(010) orthorhombic Sc2Pt4AlSi surface in Amm2, 8.8 Å thick layer | HSE06 (remark: doubtful: it includes the strain energy of another functional's geometry) | surface energy 1.92 J/m2
(11-20) rhombohedral RaWF6 surface in R-3m, 11.4 Å thick layer | r²SCAN | surface energy 0.30 J/m2
(11-20) hexagonal ZnMoN2 surface in P6_3/mmc, 5.8 Å thick layer | MACE-MPA-0 (machine-learned potential) | surface energy 1.33 J/m2
(11-20) rhombohedral AgInSn surface in R3m, 8.4 Å thick layer | r²SCAN | surface energy 0.28 J/m2
(11-20) hexagonal BaAuSn surface in P-6m2, 7.3 Å thick layer | GGA-PBEsol | surface energy 0.75 J/m2
(010) orthorhombic Ag2SnSe2Te surface in Cmc2_1, 7.5 Å thick layer | PET-OMAD-S (machine-learned potential) | surface energy 0.13 J/m2
(11-20) hexagonal KZnP surface in P6_3/mmc, 10.1 Å thick layer | LDA | surface energy 0.72 J/m2
Sc6SbSe5 in C2/m, (010) surface, 17.4 Å film | r²SCAN | surface energy 0.89 J/m2
Ba3Sc2Bi4 in C2/m, (010) surface, 9.9 Å film | HSE06 | surface energy 0.62 J/m2
(100) tetragonal Y2HfGa2 surface in P4/mbm, 10.9 Å thick layer | GGA-PBEsol | surface energy 1.72 J/m2
(010) monoclinic CrRu5 surface in Cm, 4.0 Å thick layer | HSE06 (remark: doubtful: it includes the strain energy of another functional's geometry) | surface energy 3.28 J/m2
(110) tetragonal Ti3Mo2Pt surface in P4/mmm, 4.4 Å thick layer | GGA-PBEsol | surface energy 2.37 J/m2
(010) monoclinic CaSn2Se3 surface in C2/m, 19.0 Å thick layer | r²SCAN+rVV10 | surface energy 0.60 J/m2
(110) tetragonal ZrAg2In surface in P4mm, 6.8 Å thick layer | r²SCAN+D3(BJ)-ATM | surface energy 1.32 J/m2
MgPd8 in I4/mmm, (100) surface, 12.4 Å film | r²SCAN | surface energy 1.83 J/m2
(11-20) rhombohedral HfTi3C2N2 surface in R3m, 4.6 Å thick layer | HSE06 (remark: doubtful: it includes the strain energy of another functional's geometry) | surface energy 3.53 J/m2
(001) monoclinic PdAu2Sn2 surface in C2/c, 6.6 Å thick layer | HISS (remark: doubtful: it includes the strain energy of another functional's geometry) | surface energy 0.71 J/m2
(100) orthorhombic B2NP surface in Pmn2_1, 10.0 Å thick layer | MS0 (remark: doubtful: it includes the strain energy of another functional's geometry) | surface energy -0.04 J/m2
(100) tetragonal Au2Cu2SnBi surface in I4mm, 8.4 Å thick layer | BEEF-vdW (remark: doubtful: it includes the strain energy of another functional's geometry) | surface energy 0.67 J/m2
(100) orthorhombic SrSnS2 surface in Pmn2_1, 10.4 Å thick layer | SevenNet-l3i5 (machine-learned potential) | surface energy 0.53 J/m2
Ce2N2Se in P-3m1, (11-20) surface, 5.8 Å film | GGA-PBEsol | surface energy 1.09 J/m2
(11-20) rhombohedral V2ZnN surface in R-3m, 8.6 Å thick layer | optB88-vdW (remark: doubtful: it includes the strain energy of another functional's geometry) | surface energy 2.58 J/m2
(10-10) hexagonal WB4 surface in P6_3/mmc, 7.6 Å thick layer | HSE06 (remark: doubtful: it includes the strain energy of another functional's geometry) | surface energy 3.17 J/m2
(311) cubic CaF2 surface, 21.2 Å thick layer | r²SCAN | surface energy 1.11 J/m2 [observed: CaF2 (fluorite, Fm-3m): surface energy 0.45 J/m² (controlled cleavage)]